Computed values

Formula & Space group & Functional & DOS near EF (about ±0.2 eV) [states/eV per atom] & Average Fermi velocity [10⁵ m/s] \\
\hline
tetragonal Ba1 Sr2 Zn1 & P4/mmm, no. 123 & OFR2 & 1.165 & 2.982 \\